Computed values

## LaMgNaO6Te in P2_1/m
PBEsol results
median ħω of optical transitions: 8.864 eV